BaAl4S7 (space group Pmn21), arsenic-on-sulfur substitution (AsS) (site 3 of 4), site fraction 1/14
functional: HSE
lattice constant a: 14.95 Å
unit-cell edge length b: 6.284 Å
c: 5.960 Å
average bond length at the dopant site (2 nearest neighbors): 2.411 Å
relative change in mean atomic volume: 0.849 %

VRuO3 (space group P-1)
functional: r²SCAN
formation enthalpy: -1.8 eV atom⁻¹

CoCuAl4 (space group P3m1), gallium-on-aluminum substitution (GaAl) (next to 9 Al and 3 Cu), site fraction 1/16
functional: r2SCAN+rVV10
remark: doubtful: it includes the strain energy of another functional's geometry
substitution energy: 0.2 eV

FeCo2Al3 (space group P4/mmm), (110) surface, 4.0 Å film
functional: GGA-PBEsol
total magnetic moment per atom: 0.4 μB/atom

MgZn6S3Te4 (space group Cm), arsenic-on-tellurium substitution (AsTe) (site 3 of 4), site fraction 1/12
functional: MACE-MPA-0 (machine-learned potential)
substitution energy: 0.9 eV

Hf3FeCo2 (space group P-3m1), neutral antisite hafnium on the iron sublattice (HfFe), 36-atom simulation cell
functional: r2SCAN+rVV10
electronic density of states near the Fermi level (within about 0.4 eV): 0.520 states/eV per atom
electron spin polarization in an energy window around E_F: 40.65 %
total magnetic moment per cell: 14.22 Bohr magnetons
largest single-site spin moment (m_max): 1.342 Bohr magnetons

MnRu2As (space group Fm-3m)
functional: GGA-PBEsol
K_0: 244 GPa

nickel metavanadate (space group Amm2)
functional: HSE
calculated widest gap in the density of states around E_F: 3.190 eV
calculated energy gap between occupied and unoccupied states: 3.190 eV
largest single-site spin moment (m_max): 1.736 Bohr magnetons

In2Al3P3As2 (space group Cm), (010) face, 6.1 Å thick layer
functional: r²SCAN
IP: 5.6 eV

Mo2WAl (space group P4/mmm)
functional: GGA-PBEsol
average volume per atom: 15 Å³/atom

PdNi2Al3 (space group P4/mmm), (101) surface, 8.3 Å film
functional: HISS
vacuum work function: 4.5 eV

GeSi2 (space group Pmna), Al substituting for Si (next to 4 Si), 1 in 16
functional: AM05
remark: doubtful: it includes the strain energy of another functional's geometry
substitution energy: 0.9 eV

In6Se3S5 (space group R3m), Pb substituting for In (next to 4 S), 1 in 12
functional: HSE
electronic density of states near the Fermi level (within about 0.4 eV): 0.249 states/eV per atom

YScIr (space group Pnma), (001) face, 12.8 Å thick layer
functional: vdW-DF3-opt2
vacuum work function: 3.3 eV

Mg6AgAl (space group I4/mmm)
functional: MACE-MPA-0 (machine-learned potential)
average volume per atom: 21 Å³/atom

RhPd5 (space group Cmmm), (010) surface, 5.8 Å film
functional: GGA-PBEsol
vacuum work function: 5.2 eV